HfNiPd (I4mm, no. 107) by r2SCAN → interband imaginary permittivity ε″ at 3 eV 12, interband imaginary permittivity ε″ at 5 eV 12
Ta₃Mo (P2₁/m, no. 11) by r2SCAN → enthalpy of formation -0.11 eV/atom